| Crystal | Case | Method | Remark | Result |
|---|---|---|---|---|
| beta-silicon nitride | Pt in an interstitial position (Pt_i), charge -1, spin 1/2, about C3h symmetry, nucleus: Pt with 9 N at 2.55 to 2.93 Å and 3 Si at 2.58 Å, part of the defect and with the most spin | HSE06 hybrid DFT | transition-metal guests' couplings missed their lab check; this charge is never the stable one; much of the isotropic part may be the PAW potential's error; the orbital term is left out, and may be large | isotropic ¹⁹⁵Pt hyperfine coupling constant A_iso 26389 MHz |
| acid hydrolysis of the Si–C bond in Si(OH)3-CH2SiH3 (a cluster model of SiC or SiCO) by H3O⁺ in aqueous solution | reactants plus 3 explicit H2O, etchant conc. 1 M, dissociative mechanism | PBE0-D3(BJ)/SMD//B3LYP-D4 | this method missed its lab check; the change with temperature is unreliable; probably too high, as the hydronium must stay beside the bond | log₁₀(k_TST/s⁻¹) per bond (80 °C, [etchant] = 1 M) -11.5; log₁₀(k_TST/s⁻¹) per bond (160 °C, [etchant] = 1 M) -8.9 |